Computed values

formula  symmetry  case  theory  remark  result
SnSiO4  Cmmm  uniaxial strain ∥ [100]: +1%  MACE-MPA-0 (machine-learned potential)  -  strain energy 1.218 meV per atom; axial stress under uniaxial loading (tensile positive) 3.811 GPa
LaYAl2O6  R32  +0.5% uniaxial strain along [0001]  HSE06@PBE  -  calculated VBM–CBM gap 6.7 eV
SrGaAl2Si  P-3m1  -  DFT-PBE  -  lowest Γ-point phonon frequency excluding acoustic modes (imaginary reported as negative) 58.37 cm⁻¹
ZrTa3Si8  Cm  -  DFT-PBE  -  DOS within ~0.4 eV of E_F 0.418 states/eV per atom
IrRh4Al5  P4/m  -  DFT-PBE  -  DOS within ~0.2 eV of E_F 0.270 states/eV per atom
HfPt3Se8  -  sheet, strained +1.6% along both in-plane axes  GFN1-xTB (tight binding)  -  strain energy 4.106 meV per atom; avg. in-plane σ_2D (tension > 0) 0.997 N/m
Ga4Al4NP7  Cm  +3.6% shear deformation between [001] and [010]  DFT-PBE  -  avg. NN distance r_NN 2.251 Å; shortest P nearest-neighbour distance 2.336 Å; distance from phosphorus to the furthest atom in its first coordination sphere 2.462 Å
Sr2HfZrO6  Pmma  -  SCAN  doubtful: it includes the strain energy of another functional's geometry  energy relative to the ordered C2/m structure 0.622 meV per atom
HgCdC2O6  R-3  +4.5% biaxial strain in the (0001) plane, other dimensions held  DFT-PBE  -  CBM effective mass 0.53 m_0
Sn2Si5Ge  P3m1  uniaxial strain ∥ [11-20]: +1%  GFN1-xTB (tight binding)  -  mean atomic volume 25 Å³/atom
half-Heusler HfPdSn  F-43m  -  DFT (r2SCAN)  -  isotropic shear modulus μ (Hill approximation) 64.48 GPa; isotropic Young's modulus in the Voigt–Reuss–Hill (VRH) scheme 167.1 GPa; elastic stiffness coefficient c11 205.1 GPa; elastic stiffness coefficient c12 101.8 GPa; elastic stiffness coefficient c44 74.78 GPa
Cr4MnO10  C2/m  -  DFT (r2SCAN)  -  calculated gap between occupied and unoccupied bands at the sampled k-points (may overestimate the band gap, reported as 0 below 0.1 eV) 0.00 eV
PtZrTiS6  -  sheet, +1.5% biaxial strain in its plane  hybrid DFT (HSE06)  -  calculated VBM–CBM gap 1.8 eV
W4SSe7  P3m1  -  r²SCAN+D3(BJ)  -  mean atomic volume 20 Å³/atom
Cs2RbSn3I9  P-3m1  -  DFT (r2SCAN)  -  E_form -1.2 eV atom⁻¹
SrMgSe2  R-3m  (0001) biaxial strain, ε_∥ = +1.5%, ε_⊥ = 0  DFT-PBE  -  strain energy 4.018 meV per atom; average of the two in-plane principal stresses (tension taken as positive) 1.626 GPa